| Formula | Symmetry | System | Theory | Result |
|---|---|---|---|---|
| Pb2SSe | Pm | Cl substituting for S (site 2 of 3), 1 in 6 | PET-OMat-S (machine-learned potential) | substitution energy -0.68 eV |
| Bi4Si3O12 | I-43d | Co_{Si}, 1 in 6 | r²SCAN+rVV10 | net spin moment of the cell 5 μB; largest spin moment on one atom 3.053 μB |